Relaxed structures from a DFT study of Ti substituting for Si at the (114)[1-10] symmetric tilt grain boundary in C11b MoSi2

They can include metastable forms and reference structures, such as a clean host or a free molecule. Learned potentials proposed many of the starting structures, and made any amorphous part.

A slab (Mo48Si95Ti, net moment 2.8 μB), relaxed in r2SCAN with the first 24 atoms held:
144
Lattice="6.792 -5.9819 0 6.792 5.9819 0 0 0 35.92" pbc="T T F"
Si 2.052 0.13 16.226
Si 6.58 0.13 16.226
Si 11.108 0.13 16.226
Si 6.548 -2.53 16.537
Si 4.284 3.452 16.537
Si 8.812 3.452 16.537
Mo 6.553 -5.111 17.121
Mo 4.289 0.871 17.121
Mo 8.817 0.871 17.121
Si 4.532 -1.551 17.494
Si 9.06 -1.551 17.494
Si 6.796 4.431 17.494
Si 7.612 -3.339 18.455
Si 5.348 2.643 18.455
Si 9.876 2.643 18.455
Mo 2.321 -0.945 18.718
Mo 6.849 -0.945 18.718
Mo 11.377 -0.945 18.718
Si 2.659 1.523 19.21
Si 7.187 1.523 19.21
Si 11.715 1.523 19.21
Si 4.719 -1.729 19.872
Si 9.247 -1.729 19.872
Si 6.983 4.253 19.872
Si 4.036 -2.57 6.389
Si 9.118 -2.571 6.388
Si 6.573 3.275 6.484
Mo 6.579 0.913 6.865
Mo 1.989 0.999 6.871
Mo 11.166 0.999 6.872
Ti 6.579 -1.941 7.175
Si 2.043 -1.525 7.235
Si 11.114 -1.527 7.234
Si 4.294 1.746 7.654
Si 8.863 1.746 7.655
Si 6.578 -4.405 7.818
Mo 4.318 -0.792 8.265
Mo 8.84 -0.792 8.265
Mo 6.579 5.131 8.261
Si 4.357 -3.336 8.747
Si 8.8 -3.336 8.747
Si 6.579 2.561 8.802
Si 6.579 0.013 9.179
Si 2.073 0.072 9.22
Si 11.085 0.071 9.22
Mo 4.309 3.484 9.697
Mo 8.847 3.484 9.698
Mo 6.578 -2.513 9.779
Si 4.318 0.932 10.202
Si 8.84 0.931 10.203
Si 6.579 -5.075 10.255
Si 4.315 -1.64 10.702
Si 8.843 -1.64 10.703
Si 6.579 4.328 10.683
Mo 2.05 1.777 11.218
Mo 6.579 1.762 11.216
Mo 11.109 1.777 11.218
Si 2.053 -0.784 11.703
Si 6.579 -0.78 11.711
Si 11.105 -0.784 11.704
Si 6.58 -3.367 12.202
Si 4.315 2.622 12.173
Si 8.845 2.622 12.174
Mo 4.311 0.067 12.68
Mo 8.846 0.067 12.68
Mo 13.371 0.055 12.684
Si 4.313 -2.505 13.21
Si 8.843 -2.505 13.21
Si 6.578 3.47 13.207
Si 2.051 0.908 13.675
Si 6.578 0.904 13.68
Si 11.105 0.908 13.675
Mo 2.053 -1.633 14.177
Mo 6.582 -1.634 14.183
Mo 11.11 -1.634 14.177
Si 6.581 -4.23 14.683
Si 4.317 1.757 14.678
Si 8.845 1.757 14.678
Si 4.31 -0.773 15.114
Si 8.84 -0.773 15.114
Si 6.575 5.205 15.116
Mo 4.326 -3.342 15.627
Mo 8.855 -3.342 15.627
Mo 6.591 2.64 15.625
Mo 7.046 -5.198 20.284
Mo 4.782 0.784 20.284
Mo 9.309 0.784 20.284
Si 6.971 -2.632 20.782
Si 4.707 3.35 20.782
Si 9.236 3.35 20.782
Si 2.488 -0.047 21.236
Si 7.016 -0.047 21.236
Si 11.544 -0.047 21.236
Mo 4.738 -3.473 21.734
Mo 9.266 -3.473 21.734
Mo 7.002 2.509 21.734
Si 4.746 -0.902 22.273
Si 9.274 -0.902 22.273
Si 7.01 5.08 22.273
Si 7.003 -4.332 22.712
Si 4.739 1.65 22.712
Si 9.267 1.65 22.712
Mo 2.486 -1.769 23.214
Mo 7.014 -1.769 23.214
Mo 11.542 -1.769 23.214
Si 2.48 0.79 23.738
Si 7.008 0.79 23.738
Si 11.536 0.79 23.738
Si 4.748 -2.625 24.2
Si 9.276 -2.625 24.2
Si 7.012 3.357 24.2
Mo 0.217 -0.057 24.69
Mo 4.745 -0.057 24.69
Mo 9.273 -0.057 24.69
Si 7.013 -3.47 25.229
Si 4.749 2.512 25.229
Si 9.277 2.512 25.229
Si 2.482 -0.901 25.708
Si 7.01 -0.901 25.708
Si 11.538 -0.901 25.708
Mo 2.482 1.649 26.192
Mo 7.01 1.649 26.192
Mo 11.538 1.649 26.192
Si 4.745 -1.771 26.679
Si 9.273 -1.771 26.679
Si 7.009 4.21 26.679
Si 7.031 -5.211 27.121
Si 4.767 0.771 27.121
Si 9.295 0.771 27.121
Mo 7.006 -2.631 27.639
Mo 4.742 3.351 27.639
Mo 9.27 3.351 27.639
Si 2.47 -0.079 28.255
Si 6.998 -0.079 28.255
Si 11.526 -0.079 28.255
Si 4.682 -3.392 28.65
Si 9.21 -3.392 28.65
Si 6.946 2.59 28.65
Mo 4.743 -0.885 29.031
Mo 9.27 -0.885 29.031
Mo 7.006 5.097 29.031
Si 6.708 -4.49 29.423
Si 4.444 1.492 29.423
Si 8.972 1.492 29.423

A slab (Mo48Si95Ti, net moment 0.8 μB), relaxed in r2SCAN with the first 24 atoms held:
144
Lattice="6.792 -5.9819 0 6.792 5.9819 0 0 0 35.92" pbc="T T F"
Si 2.052 0.13 16.226
Si 6.58 0.13 16.226
Si 11.108 0.13 16.226
Si 6.548 -2.53 16.537
Si 4.284 3.452 16.537
Si 8.812 3.452 16.537
Mo 6.553 -5.111 17.121
Mo 4.289 0.871 17.121
Mo 8.817 0.871 17.121
Si 4.532 -1.551 17.494
Si 9.06 -1.551 17.494
Si 6.796 4.431 17.494
Si 7.612 -3.339 18.455
Si 5.348 2.643 18.455
Si 9.876 2.643 18.455
Mo 2.321 -0.945 18.718
Mo 6.849 -0.945 18.718
Mo 11.377 -0.945 18.718
Si 2.659 1.523 19.21
Si 7.187 1.523 19.21
Si 11.715 1.523 19.21
Si 4.719 -1.729 19.872
Si 9.247 -1.729 19.872
Si 6.983 4.253 19.872
Si 4.027 -2.662 6.495
Si 8.555 -2.662 6.495
Si 6.279 3.316 6.495
Mo 2.046 0.942 6.883
Mo 6.574 0.94 6.883
Mo 11.102 0.942 6.883
Si 1.991 -1.564 7.261
Si 6.517 -1.566 7.261
Si 11.043 -1.563 7.262
Si 6.567 -4.231 7.66
Si 4.303 1.752 7.659
Si 8.83 1.752 7.659
Mo 4.311 -0.801 8.267
Mo 8.839 -0.801 8.267
Mo 6.575 5.18 8.266
Si 4.334 -3.384 8.798
Si 8.862 -3.384 8.798
Si 6.6 2.598 8.798
Si 2.05 0.057 9.235
Si 6.578 0.057 9.235
Si 11.106 0.057 9.235
Mo 6.578 -2.504 9.715
Mo 4.314 3.478 9.714
Mo 8.843 3.478 9.715
Si 6.58 -5.055 10.209
Si 4.316 0.928 10.209
Si 8.844 0.928 10.209
Si 4.318 -1.641 10.687
Si 8.846 -1.641 10.687
Si 6.582 4.341 10.687
Mo 2.05 1.774 11.224
Mo 6.578 1.774 11.224
Mo 11.106 1.774 11.224
Si 2.053 -0.785 11.707
Si 6.58 -0.785 11.707
Si 11.108 -0.785 11.707
Si 6.58 -3.359 12.182
Si 4.316 2.623 12.182
Si 8.844 2.623 12.182
Mo 4.315 0.063 12.678
Mo 8.843 0.063 12.678
Mo 13.371 0.063 12.678
Si 4.314 -2.508 13.21
Si 8.842 -2.508 13.21
Si 6.578 3.474 13.21
Si 2.051 0.905 13.679
Si 6.579 0.905 13.679
Si 11.107 0.905 13.679
Mo 2.054 -1.634 14.178
Mo 6.582 -1.634 14.178
Mo 11.11 -1.634 14.178
Si 6.581 -4.227 14.678
Si 4.317 1.755 14.678
Si 8.845 1.755 14.678
Si 4.311 -0.773 15.113
Si 8.839 -0.773 15.113
Si 6.575 5.209 15.113
Mo 4.327 -3.341 15.626
Mo 8.855 -3.341 15.626
Mo 6.59 2.641 15.626
Mo 7.045 -5.199 20.28
Mo 4.781 0.783 20.283
Mo 9.31 0.783 20.283
Si 6.971 -2.633 20.781
Si 9.235 3.35 20.785
Si 4.709 3.35 20.784
Si 2.487 -0.048 21.236
Si 7.015 -0.048 21.237
Si 11.545 -0.047 21.237
Mo 4.738 -3.472 21.73
Mo 9.266 -3.473 21.728
Mo 7.002 2.505 21.731
Si 4.744 -0.904 22.274
Si 9.274 -0.903 22.274
Si 7.009 5.079 22.279
Si 7.003 -4.333 22.712
Si 9.267 1.65 22.714
Si 4.739 1.65 22.712
Mo 2.483 -1.771 23.216
Mo 7.013 -1.779 23.218
Mo 11.543 -1.771 23.214
Si 2.482 0.789 23.727
Si 7.007 0.784 23.736
Si 11.534 0.79 23.734
Si 4.745 -2.626 24.198
Si 9.275 -2.625 24.194
Si 7.013 3.348 24.199
Mo 0.219 -0.069 24.671
Mo 4.744 -0.062 24.691
Mo 9.27 -0.062 24.69
Si 7.009 -3.493 25.242
Si 4.746 2.509 25.229
Si 9.28 2.507 25.236
Si 2.449 -0.885 25.737
Si 7.009 -0.913 25.701
Si 11.568 -0.888 25.733
Mo 7.009 1.645 26.189
Mo 2.514 1.663 26.155
Mo 11.516 1.655 26.17
Si 4.732 -1.77 26.666
Si 9.285 -1.774 26.666
Si 7.001 4.152 26.703
Si 4.771 0.762 27.132
Si 9.291 0.752 27.133
Ti 7.061 -5.221 27.277
Mo 6.994 -2.574 27.647
Mo 4.718 3.319 27.667
Mo 9.292 3.312 27.676
Si 2.491 -0.144 28.319
Si 6.999 -0.08 28.257
Si 11.517 -0.112 28.299
Si 4.717 -3.419 28.628
Si 9.142 -3.445 28.62
Si 6.929 2.539 28.652
Mo 4.749 -0.903 29.031
Mo 9.258 -0.924 29.028
Mo 6.992 5.021 29.103
Si 4.348 1.462 29.44
Si 8.979 1.453 29.451
Si 6.412 -4.573 29.75

A slab (Mo48Si95Ti, net moment 1.6 μB), relaxed in r2SCAN with the first 24 atoms held:
144
Lattice="6.792 -5.9819 0 6.792 5.9819 0 0 0 35.92" pbc="T T F"
Si 2.052 0.13 16.226
Si 6.58 0.13 16.226
Si 11.108 0.13 16.226
Si 6.548 -2.53 16.537
Si 4.284 3.452 16.537
Si 8.812 3.452 16.537
Mo 6.553 -5.111 17.121
Mo 4.289 0.871 17.121
Mo 8.817 0.871 17.121
Si 4.532 -1.551 17.494
Si 9.06 -1.551 17.494
Si 6.796 4.431 17.494
Si 7.612 -3.339 18.455
Si 5.348 2.643 18.455
Si 9.876 2.643 18.455
Mo 2.321 -0.945 18.718
Mo 6.849 -0.945 18.718
Mo 11.377 -0.945 18.718
Si 2.659 1.523 19.21
Si 7.187 1.523 19.21
Si 11.715 1.523 19.21
Si 4.719 -1.729 19.872
Si 9.247 -1.729 19.872
Si 6.983 4.253 19.872
Si 4.021 -2.664 6.495
Si 8.549 -2.664 6.495
Si 6.285 3.318 6.495
Mo 2.046 0.941 6.883
Mo 6.574 0.941 6.883
Mo 11.102 0.941 6.883
Si 1.989 -1.564 7.262
Si 6.517 -1.564 7.262
Si 11.045 -1.564 7.262
Si 6.567 -4.23 7.66
Si 4.303 1.752 7.66
Si 8.831 1.752 7.66
Mo 4.311 -0.801 8.267
Mo 8.839 -0.801 8.267
Mo 6.575 5.181 8.267
Si 4.335 -3.384 8.798
Si 8.863 -3.384 8.798
Si 6.599 2.598 8.798
Si 2.05 0.057 9.235
Si 6.578 0.057 9.235
Si 11.106 0.057 9.235
Mo 6.578 -2.504 9.715
Mo 4.314 3.478 9.715
Mo 8.842 3.478 9.715
Si 6.58 -5.054 10.209
Si 4.316 0.927 10.209
Si 8.844 0.928 10.209
Si 4.318 -1.641 10.687
Si 8.845 -1.641 10.687
Si 6.582 4.341 10.687
Mo 2.05 1.774 11.224
Mo 6.578 1.774 11.224
Mo 11.106 1.774 11.224
Si 2.052 -0.785 11.707
Si 6.58 -0.785 11.707
Si 11.108 -0.785 11.707
Si 6.58 -3.359 12.182
Si 4.316 2.623 12.182
Si 8.844 2.623 12.182
Mo 4.315 0.063 12.678
Mo 8.843 0.063 12.679
Mo 13.371 0.063 12.678
Si 4.314 -2.508 13.21
Si 8.842 -2.508 13.21
Si 6.578 3.474 13.21
Si 2.051 0.905 13.679
Si 6.579 0.905 13.679
Si 11.107 0.905 13.679
Mo 2.054 -1.634 14.178
Mo 6.582 -1.634 14.178
Mo 11.11 -1.634 14.178
Si 6.581 -4.227 14.678
Si 4.317 1.755 14.678
Si 8.845 1.755 14.678
Si 4.311 -0.773 15.113
Si 8.839 -0.773 15.113
Si 6.575 5.209 15.113
Mo 4.326 -3.341 15.626
Mo 8.854 -3.342 15.627
Mo 6.59 2.641 15.626
Mo 7.047 -5.197 20.286
Mo 4.778 0.784 20.287
Mo 9.309 0.784 20.28
Si 6.969 -2.632 20.781
Si 4.71 3.35 20.782
Si 9.235 3.349 20.784
Si 2.488 -0.046 21.238
Si 7.015 -0.046 21.237
Si 11.544 -0.047 21.236
Mo 4.738 -3.475 21.734
Mo 9.266 -3.472 21.741
Mo 7.002 2.508 21.735
Si 4.741 -0.903 22.273
Si 9.272 -0.899 22.269
Si 7.012 5.079 22.273
Si 7.001 -4.333 22.718
Si 4.739 1.649 22.72
Si 9.266 1.651 22.709
Mo 2.484 -1.768 23.216
Mo 7.004 -1.771 23.208
Mo 11.55 -1.772 23.21
Si 2.477 0.784 23.74
Si 7.006 0.796 23.737
Si 11.539 0.793 23.732
Si 4.75 -2.632 24.201
Si 9.279 -2.634 24.182
Si 7.004 3.351 24.206
Mo 0.208 -0.065 24.697
Mo 4.752 -0.066 24.698
Mo 9.274 -0.036 24.684
Si 9.272 2.516 25.223
Si 7.039 -3.46 25.253
Si 4.721 2.519 25.26
Si 2.48 -0.905 25.719
Si 6.971 -0.896 25.698
Si 11.56 -0.897 25.702
Mo 2.48 1.585 26.205
Mo 7.001 1.65 26.204
Mo 11.547 1.651 26.195
Si 4.733 -1.79 26.689
Ti 9.258 -1.761 26.716
Si 7.02 4.198 26.69
Si 6.987 -5.237 27.139
Si 4.771 0.746 27.148
Si 9.312 0.804 27.135
Mo 9.268 3.344 27.628
Mo 6.985 -2.682 27.693
Mo 4.758 3.298 27.701
Si 2.47 -0.125 28.265
Si 7.028 -0.116 28.268
Si 11.517 -0.081 28.285
Si 4.732 -3.451 28.65
Si 9.25 -3.403 28.723
Si 6.945 2.579 28.662
Mo 4.763 -0.929 29.044
Mo 9.287 -0.874 29.112
Mo 6.977 5.074 29.051
Si 8.97 1.515 29.422
Si 7.063 -4.508 29.463
Si 4.514 1.434 29.472
